Simulation summary

[ωB97X-D3(BJ)] activated complex through which WBr5 and BCl3 exchange ligands in the gas phase to form WBr4Cl and BBrCl2, doublet (S = 1/2) path, step 2 of 2: magnitude of the imaginary frequency = 122 cm-1, total Hirshfeld charge on the first reactant's atoms = 0.09 e, net spin population on the first reactant's atoms = 0.93
[HSE06] H_i point defect near the interface of a-La2O3 on a-SiO2, distance to interface 2 = 1.8 Å, in a-La2O3, CN(O) = 1 at q = +1, CN(La) = 3 at q = -1 (remark: one site in one model): net spin moment (charge state -1) = 0.00 μB, length of the H atom's shortest bond, to La (charge state -1) = 2.267 Å, intrinsic atomic orbital (IAO) charge of the H atom (charge state -1) = -0.25 e
[rev-vdW-DF2//r2SCAN+rVV10] CuCl2 (bulk) in C2/m, etch reaction CuCl2(s) + 2 HNMe2(g) → Cu(NMe2)2(g) + 2 HCl(g) (remark: only r2SCAN+rVV10 has a lab check's verdict): overall reaction energy per atom removed = 2.44 eV
[PBEsol] Si diffusion along the (11-24)[1-100] symmetric tilt grain boundary in hcp Ru (remark: the same calculation in r2SCAN missed its lab check): migration barrier of the pair of substitutional Si and a vacancy on Ru sites (along [1-100]) = 2.28 eV, migration barrier of the pair of substitutional Si and a vacancy on Ru sites (along [22-4-3]) = 1.49 eV, migration barrier of the Si interstitial or interstitialcy (along [1-100]) = 2.69 eV, migration barrier of the Si interstitial or interstitialcy (along [22-4-3]) = 2.25 eV
[r2SCAN] α-aluminium oxide in No. 167, carbon replacing aluminum next to lanthanum replacing aluminum, charge +2, C1 symmetry, atom: the defect's C, with 3 O as neighbours: single-atom (Einstein) wavenumber (stiffest axis, with all other atoms held) = 1265 cm-1, single-atom (Einstein) wavenumber (middle axis, with all other atoms held) = 1234 cm-1, single-atom (Einstein) wavenumber (softest axis, with all other atoms held) = 727 cm-1
[LAK with a full core hole on r2SCAN geometries] amorphous oxide of Ga and Zn in the atomic ratio 5:1, O atom (neighbours Ga at 1.80 Å (which has 4 O), Ga at 1.86 Å (6 O), Ga at 2.33 Å (5 O); 3.69 Å from the defect) at an O vacancy (charge 0; the missing O was bonded to 3 Ga; nearest metals Ga at 1.3 Å, Ga at 1.4 Å, Ga at 3.0 Å, Ga at 3.2 Å and Ga at 3.5 Å), 1 eV smearing, energy calibration from the experimental ZnO peak position (remark: such values missed their lab check; a learned potential made the glass; includes a lasting rearrangement of the glass): onset of the O K-edge absorption (where the cross-section reaches 0.25 Mb) = 531.95 eV, centroid of the O K-edge absorption (over 528 to 548 eV) = 538.95 eV, peak energy of the O K-edge absorption (1st of 2 peaks) = 534.2 eV, peak energy of the O K-edge absorption (2nd of 2 peaks) = 541.6 eV
[r2SCAN] ZrSiO4 (zirconium orthosilicate) in No. 141, phosphorus replacing silicon, net charge -1 e: Bader charge of O (mean over 3 atoms 1.5 Å from the defect's centre) = -1.46 e, Bader charge of O (one atom 2.3 Å from the defect's centre) = -1.19 e, Bader charge of Si (one atom 2.9 Å from the defect's centre) = 3.14 e, Bader charge of Zr (one atom 2.9 Å from the defect's centre) = 2.72 e, Bader charge of O (one atom 3.0 Å from the defect's centre) = -1.44 e, Bader charge of Zr (one atom 3.2 Å from the defect's centre) = 2.74 e
[ωB97M-V with measured sublimation enthalpies and rev-vdW-DF2's formation energy of the solid] reaction Co(acac)3(g) + 2 SiH2I2(g) → CoSi2(s) + 3 CH3CCH(g) + 6 CO(g) + 9/2 H2(g) + 4 HI(g), acac: acetylacetonate (remark: this method missed its lab check): reaction enthalpy at 298 K = 11.97 eV